DFT results

According to RPBE on r2SCAN+rVV10 geometries, a short-circuited TiN(111)/Al₀.₆₇Sc₀.₃₃N(0001)/TiN(111) capacitor with a wurtzite film and Ti-terminated electrodes (8 cation layers, zigzag-chain ordered alloy, rock-salt TiN lattice-matched to the film, abrupt monodomain, interfacial electrode metal plane at the top interface substituted by W, polarization directed away from the top interface) (remark: not checked against measurements; the electrode is strained by up to 5.6%; an electrode reconstructed) has an out-of-plane electric field in the film (negative if it opposes the polarization) of 5.3 MV/cm. According to HSE06 ΔSCF on r2SCAN+rVV10 geometries, a surface Cl atom (bonded to Ge, and to Ga of the adsorbate; 0.2 Å above the adsorbate-free surface's top heavy atom) beside reacted GaMe3 (split into C2H6ClGa (with Cl from the slab, on Cl) and CH3 (on Ge)) on Si₀.₅Ge₀.₅(100)(2×1) surface with one chlorine atom bonded to each end of every dimer (coverage = 0.82/nm2) (remark: its lab check passed, but had no case like this; one random arrangement of the alloy; other products may be lower) has a core-level Cl 2p3/2 binding energy (from the vacuum level of the adsorbate-free surface, calibrated to one measured line) of 204.81 eV.